First-principles data

ωB97X-D3(BJ) run on gaseous GeEt2Cl2⁺, doublet, cation of: dichlorodiethylgermane finished: ∠Cl–Ge–Cl = 112 degrees